Simulation summary

Crystal; Symmetry; Method; Remark; Mixing enthalpy with respect to I-4 InGa4As5 and I-4 InGa4P5 [meV/atom]
InGa4AsP4; I-4; DFT-PBE; doubtful: it includes the strain energy of another functional's geometry; 1.038
InGa4As2P3; P1; HSE06+D3(BJ); doubtful: it includes the strain energy of another functional's geometry; 2.350